Computed values

DFT (PBEsol) run on La₂W₂O₉ (No. 2), Pb_La center (site 2 of 2), 1 in 4 finished: calculated widest gap near the Fermi level = 2.229 eV, calculated gap between filled and empty levels = 0.000 eV
DFT (r2SCAN) run on Nb₈RuAl₃C₄ (No. 44) finished: density of states within about 0.4 eV of the Fermi level = 0.387 states/eV per atom